[PET-OMat-S (machine-learned potential)] Cu2MnSiS4 in I-42m, Vac_Si^{×} center, relative to the pure elements, supercell of 32 atoms: defect formation energy = 2.97 eV
[PET-OMat-S (machine-learned potential)] Ba3Ca in Fm-3m, neutral Ca interstitial, 32-atom cell, Ba-rich: defect formation energy = 1.27 eV
[HSE06] Pt3Pd13 in Amm2, Vac_Pd^{×} center (site 6 of 7), Pt-rich case, periodic cell with 32 atoms (remark: doubtful: it includes the strain energy of another functional's geometry): defect formation energy = 1.02 eV
[TM] Sc2NS in P63/mmc, Vac_N^{×} center, relative to the pure elements, supercell of 32 atoms (remark: doubtful: it includes the strain energy of another functional's geometry): defect formation energy = 4.54 eV
[HSE06] CaLaCo4P4 in P4/mmm, B_i^{×} center, relative to the pure elements, supercell of 40 atoms (remark: doubtful: it includes the strain energy of another functional's geometry): defect formation energy = 0.88 eV
[r²SCAN+D3(BJ)-ATM] ordered Zr0.75Ti0.25S2, Vac_Zr^{×} center in a sheet, relative to the pure elements, supercell of 36 atoms (remark: doubtful: it includes the strain energy of another functional's geometry): defect formation energy = 7.06 eV
[MACE-MPA-0 (machine-learned potential)] K4CdBi2 in R-3m, Vac_Bi^{×} center, relative to the pure elements, supercell of 28 atoms: defect formation energy = 1.20 eV
[r²SCAN+D4] InAl2N3 in R3, neutral Al-on-In antisite (site 2 of 2), 24-atom cell, from the pure elements: defect formation energy = -3.41 eV
[HSE06] Ba5Sr4Ca4 in P-1, Vac_Ca^{×} center (site 1 of 2), relative to the pure elements, supercell of 26 atoms (remark: doubtful: it includes the strain energy of another functional's geometry): defect formation energy = 0.69 eV
[HSE06] Ba5LaO6 in C2/m, Vac_Ba^{×} center (site 3 of 3), relative to the pure elements, supercell of 36 atoms (remark: doubtful: it includes the strain energy of another functional's geometry): defect formation energy = 0.55 eV
[r2SCAN] TaGe2 in P3212, Vac_Ge^{×} center, Ge-rich case, periodic cell with 27 atoms: defect formation energy = 1.11 eV
[HSE06+D3(BJ)] HfPt3Se5Te3 in P3m1, neutral Te vacancy (site 2 of 3), 36-atom cell, from the pure elements (remark: doubtful: it includes the strain energy of another functional's geometry): defect formation energy = 3.69 eV
[PBEsol] RhPt2 in I4/mmm, H_i^{×} center, Pt-rich case, periodic cell with 27 atoms: defect formation energy = 0.48 eV
[HSE06] Ti5Mo5Ge3Si3 in Cm, Mo_Ti^{×} center (next to 3 Ge, 1 Mo and 2 Si), relative to the pure elements, supercell of 32 atoms (remark: doubtful: it includes the strain energy of another functional's geometry): defect formation energy = 1.50 eV
[HSE06] FrRbSb3 in Fmmm, neutral Fr-on-Rb antisite, 30-atom cell, from the pure elements: defect formation energy = 0.06 eV
[SOGGA] γ-brass Ag9In4, Vac_Ag^{×} center (site 5 of 6), Ag-rich case, periodic cell with 52 atoms (remark: doubtful): defect formation energy = 0.69 eV
[LDA] PBr5 in Pbcm, neutral O interstitial, 48-atom cell, Br-rich (remark: doubtful: it includes the strain energy of another functional's geometry): defect formation energy = 0.75 eV
[r²SCAN+D3(BJ)-ATM+SOC] MgCd3Zn2Se6 in P3m1, Zn_Cd^{×} center (site 1 of 3), relative to the pure elements, supercell of 48 atoms (remark: doubtful: it includes the strain energy of another functional's geometry): defect formation energy = -0.08 eV
[PBEsol] SrPd2Zn in C2/m, neutral Zn-on-Pd antisite, 36-atom cell, from the pure elements: defect formation energy = 0.72 eV
[rVV10] TaNb2WS8 in R3m, Ta_Nb^{×} center (site 2 of 2), relative to the pure elements, supercell of 36 atoms: defect formation energy = 0.03 eV
[HSE06] Ge10Si5C in P1, Vac_Ge^{×} center (site 4 of 10), relative to the pure elements, supercell of 32 atoms (remark: doubtful: it includes the strain energy of another functional's geometry): defect formation energy = 2.45 eV
[PBEsol] Ca2Ag4ZnGa3 in P-4m2, Vac_Ag^{×} center (site 3 of 3), relative to the pure elements, supercell of 30 atoms: defect formation energy = 0.63 eV
[r2SCAN] MgLa2YO in P4/mmm, Y_Mg^{×} center, relative to the pure elements, supercell of 40 atoms: defect formation energy = 0.46 eV
[PET-MAD-S 1.6 (machine-learned potential)] Ge2Sb4STe7 in Cm, Sb_Ge^{×} center (6-fold site), relative to the pure elements, supercell of 42 atoms (remark: doubtful: it includes the strain energy of another functional's geometry): defect formation energy = -0.11 eV